DFT results

freestanding Hf0.5Zr0.5O2 membrane with (101) faces and 5 cation layers, derived from the tetragonal P42/nmc polymorph, indexed on a 3.6 × 3.6 × 5.2 Å cell, Hf and Zr in alternate planes, with 1 HF taken up on each face per 45 Å² cell; r²SCAN+rVV10 (remark: not checked against measurements; sensitive to the arrangement of H); average bond length of 2-fold cation-coordinated OH at the termination with the higher vacuum level 2.22 Å; mean Bader charge on OH coordinated to 2 cations on the higher-vacuum-level side -0.69 e